DFT results

At the r2SCAN meta-GGA level, AuLa (R-3m) shows a bulk modulus of 59 GPa.
At the r2SCAN meta-GGA level, Fe8Li3ZnGe4 (I4/mmm) (remark: doubtful: it relaxed to a cell whose proportions differ from the given one's by over 8%) shows a net magnetic moment of 1.34 μB per atom.
At the DFT (PBEsol) level, Ag3Nb (Fm-3m) shows a formation energy of 0.32 eV per atom.
According to r2SCAN meta-GGA, alpha-PbCsCl3 (uniaxial [110] strain of +1%) has an energy relative to the unstrained cell of 0.155 meV/atom and a uniaxial stress, positive in tension of 0.185 GPa.
At the AM05 level, Al2ZnB6 (P6/mmm) shows a density of states within about 0.2 eV of the Fermi level of 0.105 states/eV per atom.
At the r2SCAN meta-GGA level, Sn3SeTe2 (P-3m1) (P3m1 atomic arrangement with 17% mixed pairs) shows a formation energy of -0.30 eV per atom.
At the HSE12s level, PuB12 (Fm-3m) (uniaxial [001] strain of +3%) shows a theoretical band gap of 0.00 eV.
According to DFT (PBEsol), K2GeBr6 (I4/m) (with the lattice vectors of K2GeCl6) has a theoretical smallest direct gap of 0.609 eV.
At the DFT (PBEsol) level, Cd2Zn2SSe3 (R3m) shows a hole mass (harmonic mean over directions) of 0.206 m_e.
At the r2SCAN meta-GGA level, beta-PbO2 (P42/mnm) (under biaxial strain of +3% in the (001) plane) shows a lattice constant a of 5.143 Å, a lattice constant c of 3.334 Å, a density of 9.008 g/cm³, a mean distance to the nearest neighbour of 2.174 Å, a shortest distance from Pb to its first shell of neighbours of 2.174 Å and a longest distance from Pb to its first shell of neighbours of 2.241 Å. As measured, unstrained PbO2 (rutile, P42/mnm) has a = 4.946, c = 3.379 Å. As measured, unstrained PbO2 (tetragonal, P42/mnm) has a density of 9.37 g/cm³.
At the DFT-LDA level, C4H12F2CuN20 (P4nc) shows a largest spin moment on one atom of 0.594 μB.
At the PET-OMAD-S (machine-learned potential) level, a sheet of Sn3TiSe8 (uniaxial ΔL/L0 = -0.75% along the in-plane direction orthogonal to a shortest lattice vector) shows an energy relative to the unstrained cell of 0.367 meV/atom and a uniaxial stress, positive in tension of -0.391 N/m.
According to optB88-vdW, Mn2Hg2STe3 (Pmmm) has a net magnetic moment of 1.19 μB per atom.
According to r2SCAN meta-GGA, BaSr2S3 (C2/c) (remark: doubtful) has a mean electron effective mass of 0.44 electron masses.
According to optB88-vdW, Mg4ZnS4Se (P1) has a theoretical band gap of 3.09 eV.
According to r2SCAN+D3(BJ), C12H16CdN2S8 (C2/m) (biaxially strained by +1.6% in the (010) plane, cell otherwise fixed) has a mean electron effective mass of 1.95 electron masses.